Simulation summary

HSE06 gives an interstitial H atom (H_i) in Sr4AlNbO8 (P2_1/c, #14) an ε(-/+) − Ev of 3.83 eV and an Ec − ε(-/+) of 0.77 eV. r2SCAN gives the (101) surface plane of CoIr3 (I4/mmm, #139) (terminated by a half-occupied layer of Co over Ir) an out-of-plane displacement of outer cobalt atoms (positive away from the slab centre) of -0.22 Å.